[HSE06 hybrid DFT] a Si vacancy with added 3 H near the interface of pseudomorphic Si0.75Ge0.25 on Si(001), 3.4 Å into the Si from interface 1 (remark: one site in one model; not checked against measurements): EB (positive = exothermic binding) from 3 atomic H, same charge +1 on both sides of the reaction = 9.13 eV, EB (positive = exothermic binding) from 3 atomic H, same charge -1 on both sides of the reaction = 8.91 eV, energy gained on binding 3 isolated hydrogen atoms, Fermi level at the CBM of Si₀.₇₅Ge₀.₂₅ = 8.60 eV
[HISS] aluminum vacancy with 3 incorporated hydrogen atoms near the interface of amorphous Al₂O₃ on amorphous InGaZnO₄, 1.8 Å into the a-Al₂O₃ from interface 1 (remark: one site in one model; not checked against measurements): EB (positive = exothermic binding) from 3 atomic H, same charge 0 on both sides of the reaction = 15.76 eV, binding energy against dissociation into 3 free H atoms (positive = bound), at EF = EV of amorphous InGaZnO₄ = 15.76 eV, binding energy of 3 H relative to free atoms (positive = bound), with the Fermi level at midgap of amorphous InGaZnO₄ = 15.24 eV